1. GeCSi6 (Pm, #6), -3% isotropic strain within the (001) plane: GFN1-xTB (tight binding) V/N 18.6 Å^3/atom
2. InGa2N3 (P3m1, #156), +2% isotropic strain within the (0001) plane: DFT (PBEsol) electron band mass 0.07 m_e
3. LaCuOSe (P4/nmm), +2% biaxial strain in the (001) plane, other dimensions held: DFT (PBE) mean nearest-neighbour distance 2.478 Å, shortest bond length from Se to its first coordination sphere 2.551 Å, longest Se–X distance (X = first-shell neighbor) 2.551 Å
4. CaLi5 (P6/mmm, #191): DFT (LDA) V/N 22.3 Å^3/atom